The (110) facet of intermetallic RhNiCuGa in F-43m, #216 (thickness t = 4.1 Å) was studied in optB88-vdW (remark: doubtful: it includes the strain energy of another functional's geometry), where its E_surf equals 1.89 J/m2. A neutral missing La atom in intermetallic LaAgZn2 in Fm-3m, #225 (32-atom simulation cell, with respect to the elemental phases) was studied in vdW-DF3-opt2 (remark: doubtful: it includes the strain energy of another functional's geometry), where its ΔEf equals 1.19 eV. Rb2NaHoF6 (rubidium sodium holmium fluoride) in I4/m, #87 was studied in optPBE-vdW, where its calculated largest eigenvalue gap in the neighborhood of the Fermi level equals 1.253 eV and its calculated E_LUMO − E_HOMO equals 1.253 eV. A neutral missing I atom in Cs3Au2I (cesium gold iodide) in P4/mmm, #123 (24-atom supercell) was studied in hybrid DFT (HSE06) (remark: doubtful), where its net μ_spin per cell equals 0.245 Bohr magnetons and its largest single-site spin moment (m_max) equals 0.002 Bohr magnetons. Within DFT (LDA), Zr5Te6 (zirconium telluride) in P-3m1, #164 is found to have a N(E) within ~0.4 eV of EF of 0.629 states/eV per atom. Within hybrid DFT (HSE06), Ce substituting for La in La2Ni2GeAs in P-6m2, #187 (1 out of 8) (remark: doubtful: it includes the strain energy of another functional's geometry) is found to have a ΔE_sub of 0.04 eV. Vanadium substituting for Mo in TiMoC2 (titanium molybdenum carbide) in R-3m, #166 (1 out of 7) was studied in DFT-PBEsol, where its N(E) within ~0.4 eV of EF equals 0.356 states/eV per atom. A slab model of the (100) surface of Al2BP3 (roughly 7 angstroms thick, using the ordered phase's crystallographic axes, outermost phosphorus atoms replaced by nitrogen) was studied in HISS, where its valence band maximum below the vacuum level equals 5.37 eV. Within DFT (r2SCAN), neutral O in an interstitial position in intermetallic RuRh4 in C2/m, #12 (30-atom supercell) is found to have a N(E) within ~0.4 eV of EF of 1.134 states/eV per atom. Ag4C4N4TeS3 in Pm, #6 was studied in DFT (r2SCAN), where its mean atomic volume equals 21.6 Å^3/atom. Within MACE-MPA-0 (machine-learned potential), intermetallic Co5RhNi5 in P1, #1 is found to have a bulk modulus B of 215 GPa. A neutral Ti-on-Hf antisite in Hf3Zr3TiN8 (hafnium zirconium titanium nitride) in R-3m, #166 (30-atom simulation cell, with respect to the elemental phases) was studied in DFT (r2SCAN) (remark: doubtful), where its ΔEf equals 0.49 eV.